Task: estimate the r²SCAN on HSE06 geometries result for Fe_Ga–Zn_Ga in beta-Ga₂O₃ (charge +1, spin 3/2, on the Ga site with 4 O at a mean 1.84 Å and the Ga site with 6 O at a mean 2.00 Å, about C1 symmetry, nucleus: Zn with 4 O at 1.88 to 2.07 Å, part of the defect, 3.43 Å from the atom with the most spin) (remark: the ground state is unsure).
Answer: ⁶⁷Zn quadrupolar coupling constant C_Q 32.1 MHz and integrated spin magnetization in the atom's Voronoi volume 0.016 electrons

Task: estimate the DD-PBE0 on HSE06 geometries result for technetium at the zinc position in wurtzite ZnO in #186 (charge +2, spin 1/2, about Cs symmetry, nucleus: Zn with 4 O at 1.92 to 2.10 Å, 3.04 Å from the atom with the most spin, mean of 2 alike) (remark: the ground state is unsure).
Answer: ⁶⁷Zn quadrupolar coupling constant C_Q 31.4 MHz and integrated spin magnetization in the atom's Voronoi volume 0.002 electrons

Task: estimate the r²SCAN on HSE06 geometries result for Zn_Sn–Zn_Sn in rutile O₂Sn in P4₂/mnm (charge -3, spin 1/2, about Cs symmetry, nucleus: Zn with 6 O at 2.05 to 2.21 Å, part of the defect, 2.21 Å from the atom with the most spin).
Answer: ⁶⁷Zn quadrupolar coupling constant C_Q 8.22 MHz and integrated spin magnetization in the atom's Voronoi volume 0.000 electrons

Q: What does HSE06 give for N_O–Zn_In in bixbyite In₂O₃ in Ia-3 (charge +1, spin 1/2, on the In site with 6 O at a mean 2.19 Å, about C1 symmetry, nucleus: Zn with 5 O at 2.02 to 2.15 Å, part of the defect, 2.34 Å from the atom with the most spin)?
A: The ⁶⁷Zn quadrupolar coupling constant C_Q is 24.1 MHz, the quadrupolar asymmetry parameter η_Q is 0.55, the integrated spin magnetization in the atom's Voronoi volume is 0.012 electrons, the PAW-sphere s spin population of the atom is -0.006 electrons, the p-orbital spin population in the atom's PAW sphere is -0.005 electrons and the d-orbital spin population in the atom's PAW sphere is 0.018 electrons.

Task: estimate the DD-PBE0 on HSE06 geometries result for Hf on In's site next to Zn on Ga's site in InGaZnO4 in P2/m (Ga and Zn ordered in rows, charge +1, spin 1/2, on the In site with 6 O at a mean 2.19 Å, about Cs symmetry, nucleus: Zn with 5 O at 1.96 to 2.20 Å, 2.05 Å from the atom with the most spin, mean of 2 alike).
Answer: ⁶⁷Zn quadrupolar coupling constant C_Q 17.4 MHz and integrated spin magnetization in the atom's Voronoi volume -0.002 electrons